First-principles data

The band of the bend of OH bonded to Ga and Si (one mode per cell) at the reacting site before the step Ga-O-H* + HfCl4 → Ga-O-HfCl3* + HCl (earlier: GaMe3 binds at O-H and loses Me as CH4, then H2O replaces the grafted group's Me with OH, releasing CH4 (twice)) on α-cristobalite SiO2(101) surface with 4.9 single silanol groups per nm² (1.6 nm² cell) was studied in rev-vdW-DF2 (remark: such values missed their lab check in r2SCAN+rVV10), where its harmonic frequency equals 1138 cm⁻¹.
Ga diffusion along the Σ5(210)[001] STGB in fcc Cu was studied in RPBE (remark: the same calculation in r2SCAN missed its lab check), where its Ga–V pair migration energy along [001] (Cu sites) equals 0.44 eV, its Ga–V pair migration energy along [1-20] (Cu sites) equals 0.46 eV and its energy barrier for Ga interstitial or interstitialcy migration along [001] equals 0.56 eV.
A surface Ta atom (bonded to H and 3 N, and to C of the adsorbate; level with the adsorbate-free surface's top heavy atom) beside reacted HCOOH (split into CH2O (on Ta) and O (on Ta)) on bare θ-TaN(0001), ending in Ta (coverage 1.12 per nm²) was studied in r2SCAN+rVV10 (remark: the surface is metastable, as it has a lower form; other products may be lower), where its bonded Ta–H distance equals 2.08 Å, its shortest Ta-N bond distance equals 2.23 Å, its d_max(Ta–N) equals 2.28 Å and its bond length between surface Ta and adsorbate C equals 2.20 Å.
A vacancy–N defect pair (V(Nb)–N(i)) in cubic Nb (Im-3m) was studied in RPBE + defect scattering theory, where its residual resistivity increase per at.% of defects, dilute limit equals 8.38 μΩ cm per at.%.
Within B3LYP-D4/C-PCM, the third transition state in the aqueous cleavage of the Si-N bond of Si(NH2)F2-N(SiH3)2 (a cluster model of silicon nitride) by H3PO4 with H3O⁺ (3 further explicit waters, etchant at 1 mol/L, its parts already together, associative path; at this point: H transfer) is found to have a Si-N bond distance (bond to the leaving group) of 1.865 Å and an imaginary frequency (absolute value) of 995 cm⁻¹.
Within HSE06, a Zr–Sc defect pair (Zr(Hf)–Sc(Hf)) in monoclinic HfO2 (P21/c) (charge 0, spin 1/2, about C1 symmetry, nucleus: O with 2 Hf at 2.02 to 2.11 Å and 1 Sc at 2.06 Å, 2.77 Å from the atom with the most spin) is found to have an a_iso(¹⁷O) of -6.34 MHz, a ¹⁷O anisotropic hfi parameter (A∥ − a)/2 of -6.02 MHz, a ¹⁷O C_Q of 0.70 MHz, a quadrupolar asymmetry parameter η_Q of 0.50, a Voronoi spin population of the atom of 0.034 electrons and a s contribution to the site's PAW-sphere spin magnetisation of 0.001 electrons.
Within r2SCAN, an O atom (bonded to 2 Ga and 1 Zn; 3.24 Å from the defect) at an O vacancy (charge +2; the missing O was bonded to 2 Ga and 1 Zn; nearest metals Ga at 1.9 Å, Ga at 2.2 Å, Zn at 2.5 Å, Ga at 3.4 Å and Ga at 3.5 Å) in amorphous oxide of Ga and Zn in the atomic ratio 2:1 (remark: such values missed their lab check; a learned potential made the glass) is found to have a nuclear quadrupole coupling constant C_Q of ¹⁷O of 5.03 MHz and a η_Q of 0.55.
Within r2SCAN, Cu substituting for Al at the coincidence interface of Al3Sc(111) with Si-terminated 3C-SiC(111) (one solute atom per 1.16 nm², matched at 4:13 surface cells, rotated by 13.9°, SiC strained by 4.1% and 4.1%) (remark: this method missed its lab check; an idealized interface, with no sites tried inside the SiC; the conductor would break within itself first) is found to have a change in Griffith work of interfacial separation per solute atom (Rice-Wang, negative if embrittling), solute on the Al3Sc fracture surface of 0.50 eV and a change in ideal work of separation per unit area on solute segregation, solute remaining on the Al3Sc surface of 0.07 J/m2.
Within G0W0@ωB97X-D3(BJ)//ωB97X-D3(BJ), gaseous VO(OiPr)3 (name: triisopropoxooxovanadium) (remark: not checked against measurements) is found to have a BE of occupied level 7 (levels counted from the highest, degeneracies grouped) of 12.9 eV, a BE of occupied level 8 (levels counted from the highest, degeneracies grouped) of 12.9 eV, a BE of occupied level 9 (levels counted from the highest, degeneracies grouped) of 13.3 eV, a BE of occupied level 10 (levels counted from the highest, degeneracies grouped) of 13.6 eV, a BE of occupied level 11 (levels counted from the highest, degeneracies grouped) of 13.7 eV and a BE of occupied level 12 (levels counted from the highest, degeneracies grouped) of 13.8 eV.
H interstitial adjacent to the In-terminated InP(001)/Al2O3 interface (6.1 Å into the InP from interface 2, the lower cation-terminated (001) face of InP against Al2O3, bonded to 1 P at charge +1, bonded to 1 In at charge -1) was studied in TASK (remark: one site in one model; a metastable level in HSE06; the same calculation in HSE06 missed its lab check), where its E(+1/0) − E_V, with E_V of InP equals 1.38 eV.
Within r2SCAN, a Ga atom (bonded to 4 O; 2.41 Å from the defect) at interstitial H (charge +1; as a hydroxyl; nearest metals Zn at 2.3 Å, Zn at 2.3 Å, Ga at 2.4 Å, Zn at 2.5 Å and Ga at 3.0 Å) in amorphous Ga-Zn oxide (Ga:Zn = 1:1) (remark: such values missed their lab check; a learned potential made the glass) is found to have a C_Q (e²qQ/h) of ⁷¹Ga of 19.4 MHz and a η_Q of 0.88.
Within r2SCAN + T-matrix and Boltzmann transport, Ti on a lattice site in diamond (C) (charge -1, 1 unpaired electron, no free-carrier scattering, 1e20 defects/cm³, 300 K, relaxation-time approximation) (remark: this method missed its lab check on dopants that give free carriers; leaves out scattering by the defect's spin or reorientation; rough, as its electronic state depends on the k-points) is found to have a 50% accumulation frequency of the lattice thermal conductivity of 9.4 THz and a MFP at the 50% point of the phonon thermal conductivity accumulation function of 160 nm.
Sn on Si's site near the interface of SiO2 on Si0.75Ge0.25(001) strained to Si (1.1 Å into the amorphous SiO2 from interface 1, at a site bonded to 4 O) was studied in HSE06 (remark: one site in one model; a metastable level; this method missed its lab check), where its E(-1/-2) − E_V, with E_V of Si0.75Ge0.25 equals 0.62 eV, its E_C − E_t (-1/-2, Si0.75Ge0.25) equals 0.29 eV, its E_t − E_v (-1/-2), a-SiO2 equals 4.44 eV and its CTL (-1/-2) depth below the a-SiO2 CBM equals 3.04 eV.
A Si atom (bonded to 1 C at 1.86 Å and 3 Si at 2.33 to 2.40 Å; bonded to the added C; 0.7 Å into the Si from the interface) at a Si dangling bond (backed by three Si, a model of the Pb1 centre) with added CH3 (charge 0; 0.5 Å into the amorphous SiO2 from the interface) in a stack of Si(001)–SiO2 interface was studied in r2SCAN ΔSCF on HSE06 geometries (remark: atoms' shifts narrowly missed their lab check; one small model of the interface; the frozen core made Si's shifts 12% too large in test molecules), where its silicon 2p core-electron binding energy relative to its average inside the Si with the defect absent equals 0.08 eV.
the surface step Zr(C2H5)I3* → ZrI3* + C2H5* on Al-terminated ZrAl3(110) with the D0₂₃ structure was studied in rev-vdW-DF2, where its TS Zr···C distance (bond cleavage) equals 4.22 Å, its rigid-slab imaginary frequency at the first-order saddle point, given as a positive number equals 8 cm⁻¹ and its ΔZPE‡ (forward) equals -0.01 eV.
Within HSE06, Mn on Ga's site in InGaZnO4 (P2/m) (Ga and Zn ordered in rows, charge -1, spin 5/2, about Cs symmetry, nucleus: In with 6 O at 2.15 to 2.22 Å, 3.63 Å from the atom with the most spin, mean of 2 alike) is found to have an indium-115 quadrupole coupling constant eQV_zz/h of 164 MHz, a quadrupolar asymmetry parameter η_Q of 0.57, a Voronoi spin population of the atom of 0.002 electrons, a s contribution to the site's PAW-sphere spin magnetisation of 0.002 electrons and a p-projected spin magnetization within the atom's PAW sphere of 0.001 electrons.